At the ωB97M-V//ωB97X-D3(BJ) level, gaseous In(iPr-fmd)2 (name: bis(N,N'-diisopropylformamidinato)indium) shows an In 5s component of the MO hosting the attached electron after anion rearrangement of 42 %, an In 5p component of the MO hosting the attached electron after anion rearrangement of 26 %, a N 2p component of the MO hosting the attached electron after anion rearrangement of 21 % and a r_rms of the excess-electron orbital (rearranged anion) of 2.3 Å.